| Compound | Case | Theory | Largest eigenvalue of the on-site force-constant matrix (all other atoms held fixed) [eV/Å²] | on-site force constant along the intermediate principal axis (all other atoms fixed) [eV/Å²] | on-site force constant along the softest direction (all other atoms fixed) [eV/Å²] | ΔZPE (H − D, harmonic approximation) [meV] |
|---|---|---|---|---|---|---|
| β-Si3N4 | vacancy-H pair (V(Si)–H(i)), charge -3, Cs symmetry, atom: the defect's H, with 1 N as neighbours | r²SCAN | 37.0 | 4.48 | 1.50 | 86 |